Calculated properties

Calculations on Sn₂Ge₇Si₃ (P3m1) (sheared by +4.5% between the [11̄00] and [112̄0] axes) with GFN1-xTB (tight binding) yield a strain energy Es of 3.201 meV atom⁻¹ and a shear stress τ of 0.966 GPa.
Calculations on Mg₃Ag₂Zn (Cmmm) with GGA-PBEsol (remark: without LO-TO splitting) yield a highest Γ-point phonon frequency of 250 cm⁻¹.